First-principles data

linzhiite (FeSi2)
functional: DFT (LDA)
density of states within about 0.4 eV of the Fermi level: 0.422 states/eV per atom

LaRhSi in P213, Ga substituting for Si, 1 in 8
functional: DFT (r2SCAN)
density of states within about 0.4 eV of the Fermi level: 0.493 states/eV per atom

Co6SiGe2 in P-62m, point defect As_Ge, sublattice concentration 1/6
functional: r²SCAN+rVV10
density of states within about 0.4 eV of the Fermi level: 0.845 states/eV per atom
spin polarisation near the Fermi level: -69.97 %
net spin moment of the cell: 21.16 μB
largest spin moment on one atom: 1.356 μB

AlIrTa in P-62m
functional: WC
density of states within about 0.4 eV of the Fermi level: 0.430 states/eV per atom

Ni8Zr in I4/mmm
functional: DFT (r2SCAN)
density of states within about 0.4 eV of the Fermi level: 0.963 states/eV per atom
spin polarisation near the Fermi level: -62.88 %
largest spin moment on one atom: 0.507 μB

BaRh6Si4 in P-6m2, Sn substituting for Si (9-fold site), 12.5% Sn
functional: hybrid DFT (HSE06)
density of states within about 0.4 eV of the Fermi level: 0.232 states/eV per atom

Heusler Co2MnGe, point defect Zn_Co, sublattice concentration 1/16
functional: DFT (r2SCAN)
density of states within about 0.4 eV of the Fermi level: 0.324 states/eV per atom
spin polarisation near the Fermi level: 46.87 %
net spin moment of the cell: 43.01 μB
largest spin moment on one atom: 3.372 μB

Fe3Ge in Fm-3m, Zn substituting for Ge, 1 in 8
functional: DFT (r2SCAN)
density of states within about 0.4 eV of the Fermi level: 0.780 states/eV per atom
spin polarisation near the Fermi level: -52.70 %
net spin moment of the cell: 58.2 μB
largest spin moment on one atom: 2.697 μB

Hf3ZrC4 in P4/mmm, neutral Zr vacancy, 32-atom cell
functional: BEEF-vdW
density of states within about 0.4 eV of the Fermi level: 0.247 states/eV per atom

Mg2PdAu4Zn in P4/mmm, neutral Pd-on-Au antisite, 32-atom cell
functional: hybrid DFT (HSE06)
density of states within about 0.4 eV of the Fermi level: 0.259 states/eV per atom

InZn11Ru2 in Pmma, pair arrangement: intermediate
functional: hybrid DFT (HSE06)
density of states within about 0.4 eV of the Fermi level: 0.296 states/eV per atom

MgNiSi in I4/mmm
functional: hybrid DFT (HSE06)
density of states within about 0.4 eV of the Fermi level: 0.335 states/eV per atom

Sc10Sb3Te3 in P-62m, point defect Lu_Sc (next to 3 Sb, 2 Sc and 3 Te), sublattice concentration 1/20
functional: r²SCAN+SOC
density of states within about 0.4 eV of the Fermi level: 0.750 states/eV per atom

Hf2MoN3 in P-6m2, C substituting for N (site 3 of 3), 1 in 24
functional: MVS
density of states within about 0.4 eV of the Fermi level: 0.530 states/eV per atom

Al10NiMo in R-3, point defect Fe_Ni, sublattice concentration 1/4
functional: hybrid DFT (HSE06)
density of states within about 0.4 eV of the Fermi level: 0.363 states/eV per atom

AlPdPt in Pnma
functional: DFT (PBEsol)
density of states within about 0.4 eV of the Fermi level: 0.339 states/eV per atom